Simulation summary

Q: What does DFT (r2SCAN) give for Bi2Se3 (R-3m) (remark: the doped crystal may be unstable)?
A: The λ (r2SCAN, electron doping of 0.05 e/atom) is 0.45, the α²F-weighted log-average phonon energy from r2SCAN with 0.05 excess electrons per atom is 5.3 meV, the r2SCAN-based critical temperature for superconductivity in anisotropic theory under n-type doping of 0.05 electrons per atom is 0.3 K and the superconducting critical temperature T_c with 0.05 added electrons per atom in r2SCAN is 0.3 K.